a-In–Ga–Zn–O with cation ratio In:Ga:Zn = 4:1:1, H atom (of a hydroxyl; nearest O at 0.969 and 2.60 Å; its O has Zn at 2.06 Å (which has 4 O), Zn at 2.18 Å (4 O), In at 2.35 Å (6 O)) at an O vacancy holding two H (charge +2; as one H on metal and a hydroxyl; the missing O was bonded to 3 In and 1 Zn; nearest metals In at 2.1 Å, In at 2.3 Å, Zn at 2.3 Å, In at 2.6 Å and Ga at 3.3 Å) / LAK on r²SCAN geometries (remark: such values missed their lab check, which had only other elements; a learned potential made the glass) / quadrupolar coupling C_Q(²H): 0.301 MHz / ηQ: 0.02
Zn diffusion along the coincident-site Rh(111)/Al2O3(0001) heterointerface (Al-terminated α-Al2O3), matched at 3:1 surface cells, rotated by 30°, Al2O3 strained by -2.2% and -2.2% / PBEsol (remark: the same calculation in r2SCAN missed its lab check; an idealized interface; the cell's two interfaces act on each other across the thin layer) / Arrhenius activation energy for diffusion along [-101], including any point-defect formation term: 2.23 eV / Arrhenius activation energy for diffusion along [1-21], including any point-defect formation term: 2.23 eV / activation energy in the easiest direction minus the bulk value: -1.59 eV / Qgb,min − Q_bulk + E_seg: -1.84 eV
a-In-Ga-O (cation ratio In:Ga = 1:2), O atom (bonded to 2 In and 2 Ga at 1.86 to 2.26 Å), defect-free, quenched sample 4 / LAK on r²SCAN geometries (remark: such values missed their lab check; a learned potential made the glass) / nuclear quadrupole coupling constant C_Q of ¹⁷O: 2.97 MHz
4H-silicon carbide in P6_3mc, hexagonal, titanium atom occupying a silicon lattice site next to a sulfur atom occupying a carbon lattice site, 4H polytype, charge 0, spin 1, on the quasi-cubic site of C and the quasi-cubic site of Si, about C3v symmetry, nucleus: C with 4 Si at 1.86 to 1.89 Å, 5.31 Å from the atom with the most spin, mean of 3 alike / DD-PBE0 on HSE06 geometries / ¹³C isotropic hyperfine parameter a_iso: 4.13 MHz / axial component b of the carbon-13 hyperfine tensor (A∥ = a + 2b): 0.40 MHz / N↑ − N↓ in the atom's Voronoi cell: 0.009 electrons
single W adatom on the Al(111) surface alloy with 25 at.% Pb in the outermost layer / r²SCAN+rVV10 (remark: this method missed its lab check on metal adatoms; the added element's arrangement is assumed; one such structure, met by chance) / Ead from the free atom, after surface incorporation or rearrangement: -7.781 eV
the reaction Zr(C2H5)F3* + H* → ZrF3* + C2H6* on Al-terminated D023-ZrAl3(110) / harmonic transition-state theory on RPBE//rev-vdW-DF2 (remark: the saddle is only one stage's, and another may be higher; DFT didn't follow the whole path) / log10 of the forward rate coefficient in s⁻¹ per surface site at 200 °C, for unit coverages of the reactants: 7.1 / log10 of the forward rate coefficient in s⁻¹ per surface site at 300 °C, for unit coverages of the reactants: 8.2 / log10 of the forward rate coefficient in s⁻¹ per surface site at 400 °C, for unit coverages of the reactants: 9.0 / log10 of the reverse reaction rate per site in s⁻¹ at unit coverages and 300 °C: 4.8
AlN, layered hexagonal, buckling suppressed by constraint, cation-site dopants Sr (4.17%) and Ti (4.17%), stress-free, one quasi-random Al44Sr2Ti2N48 cell / HSE06 on r²SCAN+rVV10 geometries (remark: not checked against measurements) / E − Ewz: 234.2 meV per formula unit
SiH2Cl2* on Si-terminated C54-TiSi2(111) with 4.4 preadsorbed CH3CH(CH3)O* per nm², 1.36 nm² cell / rev-vdW-DF2 (remark: this method missed its lab check on clean surfaces; the surface itself rearranges; the layer rearranges into a lower form than its reference; an adsorbed state may be short-lived; the search may have missed a lower arrangement of the layer; it binds differently on the clean surface) / adsorption energy penalty vs. the clean surface (positive = weaker binding): 0.21 eV
H interstitial near the interface between HfO2/SiO2 and Si0.75Ge0.25(001) strained to Si, 1.3 Å into the amorphous SiO2 from interface 1, the upper (001) face of Si0.75Ge0.25 against SiO2, bonded to 1 Si at charge +1, bonded to 1 Si at charge -1 / r2SCAN (remark: one site in one model; one charge is only metastable; its rebonding leaves an atom further out short of a bond; not converged with the cell's size; the same calculation in HSE06 missed its lab check) / thermodynamic charge transition level ε(+1/-1) referenced to the Si0.75Ge0.25 valence band maximum: -0.12 eV
uncovered hexagonal La2O3(0001), band of the La-O stretch of O bonded to La and Mo (mixed with the antisymmetric La-O stretch of O bonded to three La and Mo; the lower in wavenumber of 2 such; 2 modes per cell) at the reacting site after the step MoO2Cl2 → MoO2Cl* + Cl*, 1.2 nm² cell / rev-vdW-DF2 (remark: such values missed their lab check in r2SCAN+rVV10; the product may have lower forms) / ω_harm (intensity-weighted mean): 317 cm⁻¹
AlN (aluminum nitride), aluminum monovacancy next to a sulfur atom occupying a nitrogen lattice site, net spin 1 μB at charge -1 and 0 μB at charge -2 / r2SCAN (remark: such barriers missed their lab check, and real ones can be far lower) / classical barrier to electron trapping by the defect in charge state -1, from configuration-coordinate curves: 1.52 eV / Marcus electron-capture barrier, q = -1: 2.03 eV / activation barrier for capture of a hole at charge -2, Marcus model: 0.66 eV
thermal ALD of ScSi on Sc/Si-terminated ScSi(010) (axes c < a < b) from Sc(N(CH3)2)3, then SiCl4, then H2, doses: 10 Pa for 2 s then 100 Pa for 10 s then 100 Pa for 10 s, with 5 s purges / a mean-field microkinetic model on rev-vdW-DF2 (worse than guessing on published processes) (remark: this model missed its lab check; the model has no silicide that is richer in Si; growth from the precursor alone may be false; the model has no sink for the precursor's carbon, so any that stays limits growth; some by-products' volatility is assumed; saturation is unsure, as dense layers rebuild the surface; no growth of ScSi, with solid ScCl3 favoured; that may be false, as this functional puts deposition too far uphill) / net Sc atom uptake per ALD cycle at 100 °C: 0.00 atoms/nm²
Sn-decorated (11-24)[1-100] symmetric tilt grain boundary in hcp Ru, 1.55 solute atoms per nm² / r2SCAN (remark: this method missed its lab check) / solute segregation energy from its most stable site in bulk Ru to the most favourable segregation site (negative for exothermic segregation): -1.13 eV
AlSc in Pm-3m, cubic, vacancy-assisted iron migration, on Al's site, paired with a vacancy of Al / r2SCAN (remark: not checked against measurements) / solute–vacancy binding energy (positive = attractive): 0.00 eV
B4Nb3 in Immm, orthorhombic / LAK (remark: not checked against measurements) / (ρ₀λ)_a, constant mean free path: 8.85 ×10⁻¹⁶ Ω m² / product of bulk resistivity and electron mean free path for current along b, with constant mean free path: 11.1 ×10⁻¹⁶ Ω m² / c-axis ρ₀λ figure of merit in the constant-mean-free-path approximation: 12.7 ×10⁻¹⁶ Ω m² / directionally averaged resistivity–mean free path product, constant-λ approximation: 10.6 ×10⁻¹⁶ Ω m²
corundum (alumina), molybdenum atom occupying an aluminum lattice site, charge 0, spin 3/2, about C3 symmetry, nucleus: Al with 6 O at 1.84 to 1.98 Å, 3.53 Å from the atom with the most spin, mean of 3 alike / r²SCAN on HSE06 geometries / e²qQ/h of ²⁷Al: 2.14 MHz / N↑ − N↓ in the atom's Voronoi cell: 0.004 electrons
monoclinic HfO2(-111), bare, reaction AlMe2Cl → AlMeCl* + Me* (dissociative adsorption), 1.31 nm² cell / r²SCAN+rVV10 (remark: other bonds change too) / TS bond length of the new Al-O bond: 1.85 Å / TS bond length of the new C-Hf bond: 2.31 Å / TS bond length of the scissile Al-C bond: 2.65 Å
a-In-Zn-O (cation ratio In:Zn = 2:1), O atom (bonded to 2 In and 2 Zn; 3.97 Å from the defect) at interstitial H (charge -1; as H on metal; nearest metals Zn at 2.0 Å, In at 2.0 Å, Zn at 2.0 Å, Zn at 2.3 Å and Zn at 3.1 Å) / LAK on r²SCAN geometries (remark: such values missed their lab check; a learned potential made the glass; it may ionize in a larger cell; usually not the lowest form at this charge) / nuclear quadrupole coupling constant C_Q of ¹⁷O: 2.66 MHz
MgO (magnesium oxide), zirconium atom occupying a magnesium lattice site, net spin 0 μB at charge +2 and 1 μB at charge +1 / HISS (remark: such values missed their lab check) / E(q = +2, Req of q = +1) − E(q = +2, Req of q = +2): 1.35 eV / mean number of phonons emitted (Huang–Rhys factor) on relaxing in charge state +2 from the charge +1 geometry: 16 / 1D effective phonon energy ħΩ, charge +2, +2/+1 CCD: 81 meV / E(q = +1, Req of q = +2) − E(q = +1, Req of q = +1): 1.36 eV / mean number of phonons emitted (Huang–Rhys factor) on relaxing in charge state +1 from the charge +2 geometry: 17 / 1D effective phonon energy ħΩ, charge +1, +2/+1 CCD: 79 meV
the aqueous cleavage of the Cd-Se bond of Cd(OH)(H2O)2-SeH (a cluster model of CdSe) by HBr, 3 further explicit waters, etchant at 1 mol/L, its parts already together, a path on which the metal first binds the new group / r²SCAN-D4/SMD//B3LYP-D4 (remark: this method missed its lab check; the change with temperature is unreliable; the metal has fewer neighbors than in many solids, so may react far more easily than its film; the metal may hold too few waters; ωB97M-V's barriers on metals are below measured ones) / log10 of the reaction rate per bond in 1/s from the Eyring equation at 80 °C with the preassociated etchant complex at 1 M: 5.4
β-Si3N4(0001) with 6.0 OH and 6.0 NH per nm², etch step (*N)Si(OH)3 + H2O(g) → *NH + Si(OH)4(g) (H2O breaking the last Si-N back bond, with a neighbouring group of the surface as the proton's relay; once the site has reacted with 2 H2O), 1.50 nm² cell / transition-state theory on HSE06-D3(BJ)//r²SCAN+rVV10 with a ωB97M-V cluster correction (remark: r2SCAN+rVV10 missed its lab check on barriers; the reference surface relaxed to a lower form; the surface is metastable, as it has a lower form) / log10 reaction rate (s⁻¹ per free site, from gas, 1 Torr, 25 °C): -21.4 / log10 reaction rate (s⁻¹ per free site, from gas, 1 Torr, 250 °C): -12.0 / log10 reaction rate (s⁻¹ per free site, from gas, 1 Torr, 600 °C): -7.0 / log₁₀ of the surface reaction rate constant k (s⁻¹) from the adsorbed state at 25 °C: -19.7 / log₁₀ of the surface reaction rate constant k (s⁻¹) from the adsorbed state at 250 °C: -6.4 / log₁₀ of the surface reaction rate constant k (s⁻¹) from the adsorbed state at 600 °C: 0.7
bare GaN(10-10), C atom (in C5HF6O2; bonded to 3 F and C; C-F 1.34 to 1.35 Å, C-C 1.56 Å) of reacted hexafluoroacetylacetone (enol) (split into C5HF6O2 (on Ga and N) and H (on N)), coverage 1.01 per nm² / r²SCAN ΔSCF on r²SCAN+rVV10 geometries (remark: not checked against measurements; other products may be lower) / C 1s core-level shift with respect to the C atom of gaseous hexafluoroacetylacetone that is bonded to 3 F and C and lies 1.32, 1.34, 1.35 and 1.54 Å from its heavy neighbours: -2.25 eV / initial-state part of the C 1s shift (relative to C bonded to 3 F and C in gaseous Hhfac, 1.32, 1.34, 1.35 and 1.54 Å from its heavy neighbours): -0.70 eV / final-state (screening) part of the C 1s shift (relative to C bonded to 3 F and C in gaseous Hhfac, 1.32, 1.34, 1.35 and 1.54 Å from its heavy neighbours): -1.55 eV
the aqueous cleavage of the Si-O bond of Si(OH)2F-OSiH3 (a cluster model of SiO2) by HF, 1 further explicit water, etchant at 1 mol/L, associative path / ωB97M-V/C-PCM//B3LYP-D4 (remark: this method missed its lab check) / Gibbs free energy of the reactant complex relative to the separated reactants at 25 °C: 21.7 kJ mol⁻¹ / relative Gibbs free energy of TS1 (Si-F bond forming and 2 H transfers, 25 °C, separated reactants set to zero): 63.4 kJ mol⁻¹ / relative free energy ΔG of the adduct IM1 at 25 °C (separated reactants taken as zero): 20.7 kJ mol⁻¹ / Gibbs free energy of TS2 (2 H transfers) relative to the separated reactants at 25 °C: 65.9 kJ mol⁻¹ / second-intermediate free energy referenced to the free reactants (adduct, 25 °C): 35.8 kJ mol⁻¹ / ΔGPC relative to isolated reactants (T = 25 °C): 13.5 kJ mol⁻¹
elementary step CH3OH* → CH3* + OH* over Mo(110) at a PhEt precoverage of 1.7 per nm², 1.75 nm² cell, PhEt: ethylbenzene / RPBE//rev-vdW-DF2 (remark: not checked against measurements; the search may have missed a lower arrangement of the layer) / reaction energy with each species adsorbed separately: -1.47 eV
bare wurtzite ZnO(10-10) surface, C atom (in C9H17N2Zr; bonded to H, 2 C and Zr; one of 5 alike) of the adsorbed product of the step ZrCp(NMe2)3 → Zr(C5H5)(NMe2)2* + NMe2*, coverage 0.75 per nm² / r²SCAN+rVV10 (remark: the product may have lower forms) / d(C–H): 1.08 Å / bonded C–C distance: 1.41 Å / d(C–Zr): 2.55 Å / height above the topmost non-hydrogen atom of the adsorbate-free surface: 3.0 Å
N(CH3)3 adsorbed on the Al/Ru termination of RuAl(110) / RPBE//rev-vdW-DF2 (remark: the same calculation in rev-vdW-DF2 missed its lab check) / Ead (negative = bound): -0.13 eV / energy of formation from CH4(g), NH3(g) and H2(g): 3.03 eV
decomposition of HCOOH* into HCOO* and H* over Rh(111) with MeCp preadsorbed at 1.9 × 10¹⁴ cm⁻², 1.57 nm² cell / harmonic transition-state theory on RPBE//rev-vdW-DF2 / log10 of the reverse reaction rate per site in s⁻¹ at unit coverages and 300 °C: 7.2
the aqueous conversion of [Ru(C2H4NO2)(OH)3(H2O)] (octahedral, triplet, ligand bound by 1 amine N and 1 carboxyl O) to [Ru(C2H4NO2)(OH)3(H2O)2] (octahedral, singlet, ligand bound by 1 amine N), balanced by liquid water; ligand, in any protonation state: glycinate / PBE0-D3(BJ)/SMD//B3LYP-D4 with no outer waters (remark: not checked against measurements) / ΔG⦵ at 25 °C: 55.4 kJ mol⁻¹
atomic H adsorbed on Ir(111) precovered with 1.9 (Cp) per nm², 1.61 nm² cell / rev-vdW-DF2 (remark: the layer has a lower arrangement that the search missed) / shortest H–Ir bond length between adsorbate and surface: 1.61 Å
fully strained Si0.5Ge0.5 epilayer on (001)-oriented silicon, Si atom (bonded to 4 Si at 2.35 to 2.63 Å; 2.1 Å from the defect's centre; 1.0 Å into the Si0.5Ge0.5 from the interface) at a Si vacancy (charge -2; 2.1 Å into the Si0.5Ge0.5 from the interface) in a stack / HSE06 ΔSCF (remark: atoms' shifts narrowly missed their lab check; one small model of the interface; the frozen core made Si's shifts 12% too large in test molecules) / Si 2p core-level shift relative to the mean binding energy inside defect-free Si0.5Ge0.5: -0.78 eV
low (α) cristobalite SiO2(101) with 4.9 Si-H per nm², C atom (in C5H9O2; bonded to H, O and 2 C) of reacted acetylacetone (enol) (turned into C5H9O2 (with H from the slab, on Si)), coverage 0.61 per nm² / PBEsol ΔSCF on r²SCAN+rVV10 geometries (remark: its lab check passed, but had no case like this; other products may be lower) / C 1s BE (vs. E_vac of the adsorbate-free surface, one-point calibration to experiment): 291.95 eV
wurtzite GaN with Li on 12.5% of the cation sites and P on 12.5% of the cation sites, stress-free, one quasi-random Ga36Li6P6N48 cell, lowest unconstrained path found for polarization reversal in 48 formula units / r²SCAN+rVV10 (remark: not checked against measurements) / ferroelectric switching energy barrier: 85.8 meV per formula unit